DFT results

the Σ57 (558)[1-10] symmetric tilt grain boundary in bcc W by LAK + Landauer transport (remark: the same calculation in r2SCAN missed its lab check) -> area-normalized resistance 1.45 fΩ m², average probability of electron reflection 51.4 %, ballistic Landauer conductance per unit area 0.3542 ×10¹⁵ S/m²